First-principles data

crystal, symmetry, system, theory, remark, result
Sn3Ge4, P1, "In substituting for Sn (site 2 of 6), 1 in 12", r2SCAN+rVV10, -, density of electronic states g(E) within roughly 0.4 eV on either side of the Fermi level 0.127 states/eV per atom
cubic Ni4PdS8, F-43m, "(001) facet, 9.4 Å film", WC, -, calculated energy gap 0.00 eV
orthorhombic NiTiGeSi, Pmn21, -, SevenNet-0 (machine-learned potential), without LO-TO splitting, ω_max(Γ) 329 cm-1
tetragonal Ni2NbSi2, I4/mmm, "(100) facet, 7.2 Å film", LDA, -, density of electronic states g(E) within roughly 0.2 eV on either side of the Fermi level 0.804 states/eV per atom